DFT results

Cr₃V₄ (No. 8) by r²SCAN+rVV10 -> volume 12.2 Å³/atom
Hg₃CdSe₂Te₂ (No. 160) by DFT-PBEsol -> volume 31.5 Å³/atom
RuBa₃Sb₂O₆ (No. 164) by DFT-r2SCAN -> volume 17.1 Å³/atom
CrLaSe₃ (No. 62) by DFT-PBEsol -> volume 21.7 Å³/atom
Hf3MoS4Te2Se2 (Cm) by DFT-r2SCAN -> volume 24.7 Å³/atom
NiLi₂KO₂ (No. 139) by HISS -> volume 12.8 Å³/atom
Al2Nb2C3 (C2/m) by DFT-PBEsol -> volume 11.5 Å³/atom
Pt₄Nb₃HfGe₄ (No. 6) by DFT-r2SCAN -> volume 16.2 Å³/atom
In₅AsSb₄ (No. 82) by DFT-PBEsol -> volume 33.3 Å³/atom
Zr2Ti3Ni2 (C2/m) by DFT-PBEsol -> volume 16.5 Å³/atom
MgZnSe2 (Pmn21) by DFT-PBEsol -> volume 24.2 Å³/atom
CuSrCl₄ (No. 140) by DFT-PBEsol -> volume 24.1 Å³/atom
Ga₃InSe₃S (No. 6) by PET-OMat-S+D3(BJ) (machine-learned potential) -> volume 24.9 Å³/atom
CdMgSeTe (No. 9) by DFT-PBEsol -> volume 30.2 Å³/atom
Cu₄Sc₂Y₂O₄TeSe₃ (No. 107) by DFT-PBEsol -> volume 15.7 Å³/atom
Pt₃Ni₃Co₄ (No. 65) by DFT-r2SCAN -> volume 12.2 Å³/atom